Simulation summary

Q: What does r2SCAN+rVV10 shifted to the HSE06 gap give for C12H13NOS in P21?
A: The refractive index for 589 nm light polarised parallel to the b-axis is 1.74, the refractive index n for 589 nm light polarised almost normal to the a–b plane is 1.83 and the refractive index n at 3° from [100] (λ = 589 nm) is 1.89.